{"compound": "the reaction CH2C* → CH2* + C* on Si-terminated MnP-type RhSi(011) (axes b < a < c)", "method": "r2SCAN+rVV10//rev-vdW-DF2", "remark": "the same calculation in rev-vdW-DF2 missed its lab check", "activation energy from the adsorbed reactant [eV]": 2.27}
{"compound": "gaseous TeI4", "system": "name: tellurium tetraiodide", "method": "CCSD(T)//ωB97X-D3(BJ)", "remark": "not checked against measurements", "ionization energy without geometry relaxation [eV]": 8.30, "AIE (cation rearranges) [eV]": 7.91, "adiabatic EA [eV]": 3.58}
{"compound": "Nb on Pt's site in free-standing monolayer 1T-PtSe2", "method": "r2SCAN+rVV10 + spin-orbit coupling", "remark": "such values missed their lab check", "charge-state transition level (0/+) referenced to the VBM [eV]": 0.45, "charge-state transition level (0/+) under the CBM [eV]": 0.95, "ε(+1/0) vs. vacuum [eV]": -5.30, "charge-state transition level (-/0) referenced to the VBM [eV]": 1.52, "charge-state transition level (-/0) under the CBM [eV]": -0.12, "ε(0/-1) vs. vacuum [eV]": -4.23}
{"compound": "gaseous Ni(OH)⁺", "system": "triplet, cation of: hydroxonickel", "method": "r2SCAN-D4//ωB97X-D3(BJ)", "remark": "the singlet is spin-contaminated, so the true gap is probably about twice this", "S–T gap E_singlet − E_triplet (without ZPVE) [eV]": 0.46}
{"compound": "surface reaction CH₃C(CH₂)CH₂(ads) + O(ads) → CH₃C(CH)CH₂(ads) + OH(ads) on W(110)", "method": "rev-vdW-DF2", "dTS(C-H), breaking bond [Å]": 1.57, "H-O bond length in the transition state (forming bond) [Å]": 1.22, "ν_imag of the transition state (magnitude, slab frozen) [cm^-1]": 1399, "net charge on the adsorbate at the saddle point (Bader partitioning) [e]": -1.91, "ΔE_ZPE‡ for the forward reaction [eV]": -0.13}
{"compound": "Cu", "space_group": "Fm-3m", "system": "(5 -1 1) surface, unreconstructed, vicinal to (100)", "method": "DFT (PBEsol)", "remark": "not checked against measurements", "surface energy σ [J m-2]": 1.89}
{"compound": "one Pd atom on free-standing graphene with a Stone-Wales defect", "method": "rev-vdW-DF2 on r2SCAN+rVV10 geometries", "remark": "the same calculation in r2SCAN+rVV10 missed its lab check; the highest hop lies on one face, not in the crossing", "energy of the transition state for crossing the sheet, with the free atom as zero [eV]": 2.93, "energy difference between the penetration transition state and an adatom on the pristine sheet, positive if the transition state is higher [eV]": 4.23}
{"compound": "Ga diffusion in the fcc Al matrix, away from grain boundaries", "method": "DFT (PBEsol)", "remark": "the same calculation in r2SCAN missed its lab check", "diffusion activation energy Q, including any defect formation [eV]": 1.32}
{"compound": "monoclinic hafnium(IV) oxide", "system": "Hfᵢ center, μ_tot(q = +3) = 1 μB, μ_tot(q = +2) = 0 μB", "method": "DD-r2SCAN", "remark": "such values missed their lab check", "energy released on relaxing charge state +3 from the equilibrium geometry of charge state +2 to its own [eV]": 0.92, "mean number of phonons emitted (Huang–Rhys factor) on relaxing in charge state +3 from the charge +2 geometry": 30, "1D effective phonon energy ħΩ, charge +3, +3/+2 CCD [meV]": 24, "energy released on relaxing charge state +2 from the equilibrium geometry of charge state +3 to its own [eV]": 0.78, "mean number of phonons emitted (Huang–Rhys factor) on relaxing in charge state +2 from the charge +3 geometry": 26, "1D effective phonon energy ħΩ, charge +2, +3/+2 CCD [meV]": 22}
{"compound": "reaction cyclo[C(CCH)CHCHCHCHCH]* → cyclo[C(CCH)CCHCHCHCH]* + H* on Mo(110) precovered with 10.7 O per nm²", "system": "slab area 1.12 × 10⁻¹⁴ cm² per cell", "method": "optB88-vdW//rev-vdW-DF2", "remark": "the same calculation in rev-vdW-DF2 missed its lab check on clean surfaces' barriers; the layer rearranges into a higher form than its reference, and a lower one may exist; the layer rearranges into a lower form than its reference; the layer has a lower arrangement that the search missed", "transition-state energy relative to the separately adsorbed products [eV]": 1.05}
{"compound": "gaseous AsO2H⁺", "system": "doublet, cation of: hydridodioxoarsenic", "method": "ωB97X-D3(BJ)", "length of the shortest bond between central As and ligand O [Å]": 1.572, "maximum As–O distance (central atom to ligand) [Å]": 1.720, "As-H internuclear distance [Å]": 1.508, "minimum H-As-O angle [deg]": 106, "θ_max(H–As–O) [deg]": 131, "∠O–As–O [deg]": 123}
{"compound": "amorphous MoO₃ with 4.1 OH/nm² (model of the native oxide on Mo)", "system": "reaction O-H* + Ru(dmpd)2 → O-Ru(dmpd)* + Hdmpd (Ru(dmpd)2 = bis(2,4-dimethylpentadienyl)ruthenium), A = 1.46 nm², P = 10 Pa", "method": "transition-state theory on HSE06-D3(BJ)//r2SCAN+rVV10", "remark": "r2SCAN+rVV10 missed its lab check on sticking probabilities; an upper limit; from a constrained structure, not a true saddle; one patch of a glass that a learned potential made; with estimated vibrations", "log10 γ (γ = reaction probability per collision) at 250 °C": -13.2}